Calculations on Ti on Hf's site next to a vacancy of O in monoclinic HfO2 (P21/c) (in its lowest form at each charge) with DD-r2SCAN (remark: the supercell may bias an open shell's anisotropy; not checked against measurements) yield a min eig(Pij), elastic dipole tensor, q = +1, EF − E_VBM = 0 (positive for expansion) of -9.7 eV, an elastic dipole tensor, middle principal component, q = +1, EF at VBM, positive if the defect expands the lattice of -3.3 eV and a largest principal value of the elastic dipole tensor in charge state +1 with the Fermi level at the VBM (positive for lattice expansion) of -1.1 eV.